Simulation summary

rev-vdW-DF2 gives Ta(N(CH3)2) adsorbed on N-terminated ε-TaN(10-11) a shortest bond from adsorbate Ta to surface N of 2.01 Å, a shortest bond from adsorbate Ta to surface Ta of 2.86 Å, a Ta-N bond length within the adsorbate of 1.99 Å and a longest C-N bond length within the adsorbate of 1.46 Å.